Computed values

Compound	Symmetry	Case	Theory	Remark	Result
bare Co(0001)	-	surface Co atom (bonded to 9 Co, and to N of the adsorbate; 0.2 Å above the adsorbate-free surface's top heavy atom) beside intact adsorbed N2, coverage 1.19 per nm²	r²SCAN+rVV10	-	d_min(Co–Co) 2.49 angstrom; largest bonded Co–Co distance 2.54 angstrom; distance from surface Co to the bonded N atom of the adsorbate 1.84 angstrom
amorphous ternary oxide containing indium and gallium in a mole ratio of 1 to 1	-	O atom (neighbours Ga at 1.86 Å (which has 3 O), In at 2.13 Å (6 O), In at 2.17 Å (6 O); 2.97 Å from the defect) at an O vacancy holding one H (charge 0; as H on metal; the missing O was bonded to 2 In and 1 Ga; nearest metals Ga at 2.0 Å, In at 2.0 Å, In at 2.1 Å, In at 3.7 Å and Ga at 3.7 Å)	r2SCAN meta-GGA	not checked against measurements; a learned potential made the glass; it may ionize in a larger cell; this form is never the stable one in HSE06	isotropic hyperfine interaction constant of the ¹⁷O nucleus -70.3 MHz; oxygen-17 principal hyperfine parameter A of smallest magnitude -63.3 MHz; intermediate-magnitude principal value of the ¹⁷O hyperfine tensor -63.6 MHz; largest-magnitude principal value of the ¹⁷O hyperfine tensor -83.9 MHz
zinc telluride	F-43m	P substitutional on Te, Td configuration in charge state -1	PBEsol at r²SCAN's lattice	-	mean P–Zn distance over 4 neighbors of the defect P atom in a 64-site cell with one k-point 2.330 angstrom
InPd2	Pnma	single-crystalline, (001) top surface, in-plane current with I ⟂ [010], specularity parameter p = 0 at all surfaces	r²SCAN + a Boltzmann size-effect model	not checked against measurements; its bulk resistivity comes from a calculation that missed its lab check	ρ_film (5 nm, 295 K) 56.8 uOhm cm; ρ_film (10 nm, 295 K) 40.6 uOhm cm; ρ_film (20 nm, 295 K) 31.7 uOhm cm
alpha-alumina	-	Li substitutional on Al, net spin moment: 1 μB for charge -1, 0 μB for charge -2	HSE06 hybrid DFT	-	double acceptor level (-/2-) above Ev 1.46 eV; double acceptor level (-/2-) below Ec 6.65 eV
amorphous indium gallium zinc oxide with an atomic ratio of In:Ga:Zn = 10:1:1	-	O atom (bonded to 3 In and 1 Zn; 2.78 Å from the defect) at an O vacancy (charge +2; the missing O was bonded to 2 In and 1 Zn; nearest metals Zn at 1.7 Å, In at 2.5 Å, In at 2.6 Å, In at 3.4 Å and In at 3.5 Å)	r2SCAN meta-GGA	not checked against measurements; a learned potential made the glass; without the cell's charged background, about 0.2 eV higher per unit of positive charge; with the core hole its sign may differ	initial-state O 1s binding energy relative to the average for oxygen in the defect-free film 0.31 eV; change in the atom's initial-state O 1s binding energy on introducing the defect 0.26 eV
bare Cu(110) surface	-	C atom (in CH3; bonded to 3 H, and to 2 Cu of the surface) of the adsorbed product of the step AlMe3 → AlMe2* + Me*, at a coverage of 0.93/nm²	r²SCAN ΔSCF on r²SCAN+rVV10 geometries	not checked against measurements; the product may have lower forms	vacuum-referenced C 1s BE shift (adsorbate-free substrate's work function added) from the vapor-phase AlMe3 value for C with bonds to 3 H and Al -1.52 eV; initial-state part of the C 1s shift (relative to C bonded to 3 H and Al in gaseous AlMe3, after adding the adsorbate-free surface's work function) 1.57 eV; final-state (screening) part of the C 1s shift (relative to C bonded to 3 H and Al in gaseous AlMe3, after adding the adsorbate-free surface's work function) -3.09 eV
4-layer stack of WSi2N4 in AbBcBbA BcCaCcB CaAbAaC BcCaCcB stacking	-	site order: bottom to top, uppercase = anion	optB86b-vdW	not checked against measurements	mean electrostatic potential at the atomic positions in layer 2 referenced to that in layer 1 (bottom layer counted first) 142.2 mV; mean electrostatic potential at the atomic positions in layer 3 referenced to that in layer 2 (bottom layer counted first) 137.9 mV; mean electrostatic potential at the atomic positions in layer 4 referenced to that in layer 3 (bottom layer counted first) -138.9 mV
amorphous indium gallium zinc oxide with an atomic ratio of In:Ga:Zn = 1:3:2	-	Zn atom (bonded to 5 O; 3.43 Å from the defect) at an O vacancy (charge +2; the missing O was bonded to 2 Ga and 1 Zn; nearest metals Ga at 1.9 Å, Zn at 2.6 Å, Ga at 2.6 Å, Ga at 3.3 Å and Zn at 3.4 Å)	r2SCAN meta-GGA	such values missed their lab check; a learned potential made the glass	QCC C_Q for Zn-67 -33.4 MHz; asymmetry ηQ of the quadrupole coupling tensor 0.40
gaseous B(tBu)2	-	name: bis(tert-butyl)boron	ωB97M-V//ωB97X-D3(BJ)	not checked against measurements	adiabatic ionization potential 5.37 eV
α-cristobalite SiO2(101) with 4.9 single silanols per nm²	-	band of the bend of OH bonded to Si (mixed with the Si-O stretch of OH bonded to Si; motion of the slab's own bonds; the higher in wavenumber of 2 such; 2 modes per cell) at the reacting site after the step O-SiMe3* + AlCl3 → O-AlCl2* + SiMe3Cl (earlier: SiMe3(NMe2) binds at O-H and loses NMe2 as HNMe2), 1.6 nm² cell	DFT (PBEsol)	such values missed their lab check in r2SCAN+rVV10; the product may have lower forms	intensity-weighted ⟨ν̃_harm⟩ 978 cm⁻¹
amorphous ternary oxide containing gallium and zinc in a mole ratio of 5 to 1	-	O atom (of a hydroxyl; neighbours Ga at 2.01 Å (which has 4 O), Ga at 2.01 Å (3 O); H at 0.970 Å; 0.97 Å from the defect) at interstitial H (charge -1; as a hydroxyl; nearest metals Ga at 2.4 Å, Ga at 2.5 Å, Ga at 2.6 Å, Ga at 3.1 Å and Ga at 3.2 Å)	LAK ΔSCF on r²SCAN geometries	a learned potential made the glass; metals trap two of the electrons; includes a lasting rearrangement of the glass; without the cell's charged background, about 0.2 eV higher per unit of positive charge	O 1s core-level binding energy shift relative to the O average in the defect-free film 1.51 eV
W_Hf defect near the amorphous HfO2/1L WSe2 interface	-	2.7 Å deep in the a-HfO2 layer measured from interface 1, bonded to 7 O	HSE06+D3(BJ)	one site in one model; one charge is only metastable; the glass itself may hold the carrier; includes a wider rearrangement of the stack; not converged with the cell's size; this method missed its lab check; includes rebonding	Franck–Condon level for the -2 → -1 charge change, measured up from the VBM of monolayer WSe2 1.06 eV; E_relax after vertical transition (-2 → -1) 1.09 eV; mass-weighted atomic displacement on charge capture or emission, ΔQ (-1/-2) 13.3 amu^½ Å
amorphous ternary oxide containing gallium and zinc in a mole ratio of 2 to 1	-	Zn atom (bonded to 4 O; 2.38 Å from the defect) at an O vacancy (charge 0; the missing O was bonded to 2 Ga and 1 Zn; nearest metals Ga at 1.4 Å, Ga at 1.6 Å, Zn at 2.4 Å, Ga at 3.1 Å and Ga at 3.3 Å)	LAK on r²SCAN geometries	such values missed their lab check; a learned potential made the glass	QCC C_Q for Zn-67 -26.4 MHz
bare monoclinic HfO2(-111)	-	F atom (bonded to N; one of 3 alike) of intact adsorbed NF3, coverage 0.76 per nm²	HSE06 ΔSCF on r²SCAN+rVV10 geometries	its lab check passed, but had no case like this; at best metastable, as a reacted form is lower; less sure, as electrons probably drifted into a level that the hole pulls down	BE(F 1s) relative to E_vac of the surface prior to adsorption (single-line experimental calibration) 694.07 eV
heteroepitaxial Si0.5Ge0.5 on Si(001) constrained to the substrate's in-plane lattice constant	-	Ge atom (bonded to 4 Si at 2.38 to 2.40 Å; 3.9 Å from the defect's centre; 0.7 Å into the Si0.5Ge0.5 from the interface) at a Si vacancy (charge 0; 2.0 Å into the Si from the interface) in a stack	r²SCAN ΔSCF on HSE06 geometries	atoms' shifts narrowly missed their lab check; one small model of the interface	Ge 2p BE shift vs. the same atom without the defect -0.12 eV
amorphous indium gallium zinc oxide with an atomic ratio of In:Ga:Zn = 1:2:1	-	O atom (bonded to 2 In and 1 Ga; 2.54 Å from the defect) at an O vacancy (charge +2; the missing O was bonded to 1 In and 2 Ga; nearest metals In at 2.4 Å, Ga at 2.4 Å, Zn at 2.7 Å, Zn at 2.8 Å and Zn at 3.0 Å)	r2SCAN meta-GGA	such values missed their lab check; a learned potential made the glass	¹⁷O QCC (C_Q) 6.00 MHz; asymmetry ηQ of the quadrupole coupling tensor 0.17
amorphous indium gallium zinc oxide with an atomic ratio of In:Ga:Zn = 2:1:3	-	nearest metal to an H on metal at interstitial H (charge -1)	r2SCAN meta-GGA	such values missed their lab check; a learned potential made the glass; some sites include a lasting rearrangement of the glass; most sites probably have a lower form	average magnitude of C_Q(⁷¹Ga) over 5 such Ga sites 14.7 MHz; minimum magnitude of C_Q(⁷¹Ga) over 5 such Ga sites 8.6 MHz; ⁷¹Ga QCC magnitude (C_Q), max. of 5 sites where the metal is Ga 25.9 MHz; 1σ scatter in the magnitude of C_Q(⁷¹Ga) over 5 sites occupied by Ga 7.0 MHz
Br-covered Si(111) with one adatom bound to each topmost Si	-	etch step (*Si)3SiBr + NH3(g) → (*Si)3Si(NH2) + HBr(g) (NH3 replacing Br), A_cell = 1.15 nm²	rev-vdW-DF2//r²SCAN+rVV10	r2SCAN+rVV10 missed its lab check on barriers	activation energy from the adsorbed state 1.40 eV; transition state energy ETS referenced to the free reactants 1.25 eV; reverse barrier from the adsorbed products 1.16 eV; effective activation energy Ea,eff (largest rise from any state to any subsequent state, desorption included) 1.40 eV
(110) surface of tungsten carrying 0.9 F per nm² on the terrace	-	etch step *WOF2 + *F → WOF3(g) (the W is an adatom, and takes F from the terrace), 1.13 nm² slab cell	rev-vdW-DF2//r²SCAN+rVV10	not checked against measurements; the saddle may be that of another motion	activation energy 0.65 eV; reverse barrier from the adsorbed products 0.31 eV
pristine Ru(0001)	-	gain peak (mostly the antisymmetric deformation of CH3 bonded to C) in the infrared difference spectrum (after less before, reacting groups only, field normal to the surface, 20 cm-1 line width) of the step AlMe2(OiPr) → AlMe(OiPr)* + Me*, 1.0 nm² per periodic cell	r²SCAN+rVV10	not checked against measurements; the product may have lower forms	increase in infrared intensity per cell (equivalent single line of the same height) 2.1 km/mol
Zn_Hf near the a-HfO2/a-In3GaZn2O8 interface	-	0.9 Å deep in the a-HfO2 layer measured from interface 2, bonded to 8 O	HISS	one site in one model; a metastable level in HSE06; includes a wider rearrangement of the stack; involves a charge at which the stack's own anions bond to each other; not converged with the cell's size; the same calculation in HSE06 missed its lab check	+2/+1 CTL referenced to the VBM of amorphous In3GaZn2O8 1.50 eV
reaction Ti(N(CH3)2)3(Cp)* + H* → Ti(N(CH3)2)2(Cp)* + HN(CH3)2* on Si-terminated TiSi(210) (axes b < c < a)	-	-	RPBE//rev-vdW-DF2	this method puts whole depositions too far uphill	reaction energy with each species adsorbed separately -0.98 eV
gas-phase ion-pair formation e⁻ + Zr(NMe2)3(OSiH3) → Zr(NMe2)3⁺ + SiH3O⁻ + e⁻	-	-	r²SCAN-D4//ωB97X-D3(BJ)	not checked against measurements	thermochemical threshold at 0 K 7.70 eV